Simulation summary

C2As2F12N2Te4 [P21/c], at 0.5 GPa | r2SCAN+rVV10 | calculated direct gap E$_g$,dir: 1.774 eV
PbGe$_2$SeTe$_2$ [Immm] | DFT (PBEsol) (remark: doubtful: the gap is so narrow that the bands may be inverted) | average electron effective mass: 0.10 m0
CoZnKH$_6$ [P312], under 10 GPa | DFT (r2SCAN) | hole eff. mass (directional harmonic avg.): 1.145 m0
TiHfGe$_2$O$_8$ [I$\bar{4}$] | vdW-DF2 | median of the energy distribution of optical transitions: 6.127 eV
Zr$_2$HfS$_6$ [P$\bar{3}$m1] | hybrid DFT (HSE06) | calculated band gap E$_g$: 0.64 eV
Ge$_2$Si$_2$C [Imm2], under 12 GPa | OFR2 | DOS near E$_F$ (about ±0.2 eV): 0.092 states/eV per atom
NiCoCl$_6$ [P$\bar{3}$1m], uniaxial strain ε = +3% along [0001] | MS-PBEl | magnetization M: 0.12 μB/atom
Ti$_3$WHfC$_5$ [R3m], under 2 GPa | LAK | calculated band gap E$_g$: 0.00 eV